Calculated properties

crystal & space group & system & functional & remark & result \\
\hline
GaAlSb2 & P-4m2, no. 115 & Fe_{Al}, ordered structure, atoms exchanged with the bulk elements & rev-vdW-DF2 with HSE06 band edges & not checked against measurements & E_form (E_F at midgap) 1.91 eV; lowest-formation-energy charge state at midgap -1 e \\
As2Se3 & C2/m, no. 12 & Li_{i}, chemical potentials referenced to the elemental phases & r2SCAN+rVV10 with HSE06 band edges & a lower state may be missing; not checked against measurements & E_form (E_F at midgap) -1.65 eV; lowest-formation-energy charge state at midgap 1 e \\
Al8SbAs7 & F-43m, no. 216 & F_{i}, ordered structure, atoms exchanged with the bulk elements & hybrid DFT (HSE06) & a lower state may be missing; not checked against measurements & E_form (E_F at midgap) -3.09 eV; lowest-formation-energy charge state at midgap -1 e; defect formation energy of the +1 charge state for E_F at the valence band edge -2.69 eV; defect formation energy of the 0 charge state for E_F at the valence band edge -2.53 eV; defect formation energy of the -1 charge state for E_F at the valence band edge -2.26 eV \\
HfZrO4 & Cmmm, no. 65 & Ag_{Hf}, chemical potentials referenced to the elemental phases & r2SCAN with HSE06 band edges & not checked against measurements & E_form (E_F at midgap) 10.85 eV; lowest-formation-energy charge state at midgap -3 e \\
3C-GaP & - & Rh_{Ga}, dopant-favourable growth limit, (Δμ_Rh, Δμ_Ga) = (-1.01, -0.45) eV with respect to the elements & r2SCAN with HSE06 band edges & not checked against measurements & E_form (E_F at midgap) 2.13 eV \\
YAl3N4 & Cm & Nb on Y's site, an ordered alloy, with the pure elements as reservoirs & r2SCAN with HSE06 band edges & not checked against measurements & E_form (E_F at midgap) -0.24 eV; lowest-formation-energy charge state at midgap 2 e \\
alpha-AlF3 & R-3c & Pb on Al's site, with the pure elements as reservoirs & rev-vdW-DF2 with HSE06 band edges & not converged with the cell's size; not checked against measurements & E_form (E_F at midgap) 8.07 eV; lowest-formation-energy charge state at midgap -1 e \\
zinc-blende CdTe & F-43m & Er on Cd's site, with the pure elements as reservoirs & r2SCAN+rVV10 with HSE06 band edges & the guest's 4f shell is frozen; not checked against measurements & E_form (E_F at midgap) -1.76 eV; lowest-formation-energy charge state at midgap 1 e \\
MgZnO2 & Pmc21, no. 26 & Re_{Mg}, ordered structure, atoms exchanged with the bulk elements & rev-vdW-DF2 with HSE06 band edges & an unsure finite-size correction; not checked against measurements & E_form (E_F at midgap) 5.23 eV; lowest-formation-energy charge state at midgap 3 e \\
rhombohedral perovskite LaAlO3 & - & Pd_{Al}, chemical potentials referenced to the elemental phases & rev-vdW-DF2 with HSE06 band edges & not checked against measurements & E_form (E_F at midgap) 8.35 eV; lowest-formation-energy charge state at midgap 1 e \\
B-Ta2O5 & - & As_{O}, 8f Wyckoff site, 2 Ta neighbours at a mean 1.92 Å, elemental reservoirs & hybrid DFT (HSE06) & not checked against measurements & E_form (E_F at midgap) 2.73 eV; lowest-formation-energy charge state at midgap 5 e; defect formation energy of the +5 charge state for E_F at the valence band edge -9.15 eV; defect formation energy of the +3 charge state for E_F at the valence band edge -3.24 eV; defect formation energy of the -1 charge state for E_F at the valence band edge 11.76 eV \\
alpha-Bi2Se3 & - & Al on Bi's site, with the pure elements as reservoirs & rev-vdW-DF2 with HSE06 band edges & not checked against measurements & E_form (E_F at midgap) -0.82 eV; lowest-formation-energy charge state at midgap 0.00 e \\
MgZn7Se8 & F-43m & B on Zn's site, an ordered alloy, on the 24g site with 4 Se neighbours at a mean 2.46 Å, with the pure elements as reservoirs & rev-vdW-DF2 with HSE06 band edges & not checked against measurements & E_form (E_F at midgap) 2.23 eV; lowest-formation-energy charge state at midgap 1 e \\
c-BN & - & K_{i}, chemical potentials referenced to the elemental phases & rev-vdW-DF2 with HSE06 band edges & a lower state may be missing; not converged with the cell's size; not checked against measurements & E_form (E_F at midgap) 22.30 eV; lowest-formation-energy charge state at midgap 1 e \\
ScAl7N8 & Cm & Br on N's site, an ordered alloy, on the 2a site with 4 Al neighbours at a mean 1.94 Å, with the pure elements as reservoirs & hybrid DFT (HSE06) & not checked against measurements & E_form (E_F at midgap) 3.25 eV; lowest-formation-energy charge state at midgap 2 e; defect formation energy of the +2 charge state for E_F at the valence band edge -2.10 eV; defect formation energy of the 0 charge state for E_F at the valence band edge 7.91 eV \\
rhombohedral Bi2Te3 & - & Fe_{i}, chemical potentials referenced to the elemental phases & hybrid DFT (HSE06) & a lower state may be missing; a hybrid suits this metal reservoir poorly; not checked against measurements & E_form (E_F at midgap) 0.26 eV; lowest-formation-energy charge state at midgap 2 e; defect formation energy of the +2 charge state for E_F at the valence band edge -0.61 eV; defect formation energy of the +1 charge state for E_F at the valence band edge 0.23 eV \\
MgZn3Se4 & P-43m, no. 215 & C_{i}, ordered structure, atoms exchanged with the bulk elements & r2SCAN with HSE06 band edges & a lower state may be missing; not checked against measurements & E_form (E_F at midgap) 5.32 eV; lowest-formation-energy charge state at midgap 0.00 e \\
Ge4Se3S & P-1, no. 2 & Y_{Ge}, ordered alloy, Wyckoff site 2i with 1 S and 2 Se neighbors at an average distance of 2.53 Å, chemical potentials of the pure elements & hybrid DFT (HSE06) & a hybrid suits this metal reservoir poorly; not checked against measurements & E_form (E_F at midgap) -3.80 eV; lowest-formation-energy charge state at midgap 1 e; defect formation energy of the +1 charge state for E_F at the valence band edge -4.53 eV \\
GeSi3 & P-4m2 & Ce on Si's site, an ordered alloy, on the 2g site with 2 Si + 2 Ge neighbours at a mean 2.38 Å, with the pure elements as reservoirs & hybrid DFT (HSE06) & a hybrid suits this metal reservoir poorly; not checked against measurements & E_form (E_F at midgap) 1.57 eV; lowest-formation-energy charge state at midgap 0.00 e; defect formation energy of the +1 charge state for E_F at the valence band edge 1.14 eV; defect formation energy of the 0 charge state for E_F at the valence band edge 1.57 eV; defect formation energy of the -1 charge state for E_F at the valence band edge 2.08 eV \\
Ta3N5 & Cmcm & Bi on Ta's site, on the 4c site with 6 N neighbours at a mean 2.08 Å, with the pure elements as reservoirs & r2SCAN with HSE06 band edges & not checked against measurements & E_form (E_F at midgap) 7.55 eV; lowest-formation-energy charge state at midgap 0.00 e \\
Ga3AlP4 & P-43m, no. 215 & vanadium substitutional on gallium, ordered structure, atoms exchanged with the bulk elements & hybrid DFT (HSE06) & a hybrid suits this metal reservoir poorly; not checked against measurements & E_form (E_F at midgap) 0.20 eV; lowest-formation-energy charge state at midgap 0.00 e; defect formation energy of the 0 charge state for E_F at the valence band edge 0.20 eV; defect formation energy of the -1 charge state for E_F at the valence band edge 1.89 eV \\
orthorhombic Sb2Se3 & Pnma, no. 62 & Li_{Sb}, Wyckoff position 4c, 6-fold coordinated by Se, mean distance 2.95 Å, elemental reservoirs & r2SCAN+rVV10 with HSE06 band edges & not checked against measurements & E_form (E_F at midgap) -1.32 eV; lowest-formation-energy charge state at midgap -2 e \\
Zn4SeS3 & P-43m & interstitial Al, an ordered alloy, with the pure elements as reservoirs & hybrid DFT (HSE06) & a lower state may be missing; not checked against measurements & E_form (E_F at midgap) 2.46 eV; lowest-formation-energy charge state at midgap 3 e; defect formation energy of the +3 charge state for E_F at the valence band edge -2.10 eV; defect formation energy of the -1 charge state for E_F at the valence band edge 7.22 eV \\
ferroelectric LiTaO3 & R3c, no. 161 & Ni_{Ta}, chemical potentials referenced to the elemental phases & hybrid DFT (HSE06) & a hybrid suits this metal reservoir poorly; not checked against measurements & E_form (E_F at midgap) 8.03 eV; lowest-formation-energy charge state at midgap -3 e; defect formation energy of the +3 charge state for E_F at the valence band edge 7.28 eV; defect formation energy of the +2 charge state for E_F at the valence band edge 8.29 eV; defect formation energy of the +1 charge state for E_F at the valence band edge 9.49 eV; defect formation energy of the -1 charge state for E_F at the valence band edge 12.56 eV \\
Mg3CdTe4 & P-43m, no. 215 & Zr_{Cd}, ordered structure, atoms exchanged with the bulk elements & rev-vdW-DF2 with HSE06 band edges & not checked against measurements & E_form (E_F at midgap) 0.78 eV; lowest-formation-energy charge state at midgap 1 e \\
Ga7AlAs8 & F-43m, no. 216 & Sc_{Ga}, ordered alloy, Wyckoff 24g, coordinated by 4 As at an average 2.46 Å, chemical potentials set to the elemental phases (all Δμ = 0) & hybrid DFT (HSE06) & a hybrid suits this metal reservoir poorly; not checked against measurements & E_form (E_F at midgap) -0.61 eV; lowest-formation-energy charge state at midgap 0.00 e; defect formation energy of the 0 charge state for E_F at the valence band edge -0.61 eV \\
Al7BN8 & Cm, no. 8 & Re_{B}, ordered structure, atoms exchanged with the bulk elements & rev-vdW-DF2 with HSE06 band edges & not checked against measurements & E_form (E_F at midgap) 3.99 eV; lowest-formation-energy charge state at midgap 1 e \\
ferroelectric LiNbO3 & R3c & Er on Nb's site, with the pure elements as reservoirs & rev-vdW-DF2 with HSE06 band edges & the guest's 4f shell is frozen; not checked against measurements & E_form (E_F at midgap) 1.17 eV; lowest-formation-energy charge state at midgap -2 e \\
zircon-type ZrSiO4 & - & Mo_{Si}, dopant-favourable growth limit, (Δμ_Mo, Δμ_Si) = (-2.09, -5.06) eV with respect to the elements & r2SCAN with HSE06 band edges & not checked against measurements & E_form (E_F at midgap) 2.11 eV \\
In3AlAs4 & P-43m & Pt on In's site, an ordered alloy, with the pure elements as reservoirs & rev-vdW-DF2 with HSE06 band edges & not checked against measurements & E_form (E_F at midgap) 1.41 eV; lowest-formation-energy charge state at midgap 0.00 e \\
GaAl3P4 & P-43m & Ir on Ga's site, an ordered alloy, with the pure elements as reservoirs & r2SCAN with HSE06 band edges & not checked against measurements & E_form (E_F at midgap) 2.38 eV; lowest-formation-energy charge state at midgap 0.00 e \\
MgAl2O4 spinel & Fd-3m, no. 227 & Ag_{i}, chemical potentials referenced to the elemental phases & rev-vdW-DF2 with HSE06 band edges & a lower state may be missing; not checked against measurements & E_form (E_F at midgap) 6.69 eV; lowest-formation-energy charge state at midgap 1 e \\